First-principles data

r2SCAN predicts that the (001) surface of Zn15NbO16 (Cm) has a specific surface energy of 0.8 J/m^2. r2SCAN predicts that the (132) surface of La6PtAg5 (Cmmm) has a specific surface energy of 0.8 J/m^2. r2SCAN gives the (110) surface of LiZnP (F-43m) a molecular H2 adsorption energy (DFT, r2SCAN) of -0.07 eV. the study of a defect (r2SCAN+rVV10, against HSE06's band edges) predicts that Rb on Ca's site in Ca4Bi2O (I4/mmm) has a defect formation enthalpy at mid-gap E_F under the growth conditions most favourable to the defect of 0.45 eV and a ΔH_f of the defect at E_F = E_VBM + E_g/2 on its energetically preferred site, in its most favorable growth limit of 0.45 eV. r2SCAN+rVV10 gives Y3MgZn4 (P4/mmm) a crystal density of 5.45 g cm⁻³, an energy relative to competing phases of 74 meV per atom, a crystal binding energy relative to isolated atoms of 3.00 eV atom⁻¹ and a density of states at the Fermi energy of 0.61 per eV per atom. r2SCAN predicts that Pd3TlH (Pm-3m) has a ΔE_f of -0.3 eV atom⁻¹. r2SCAN gives the (221) surface of Ni2NbSn (Fm-3m) (no spin) a work function φ of 4.6 eV. the spin-polarised Bethe-Salpeter equation (on G0W0's levels from HSE06) gives Li2TiVO5 (P4/nmm) a lowest d–d excitation energy from the Bethe–Salpeter equation of 1.20 eV.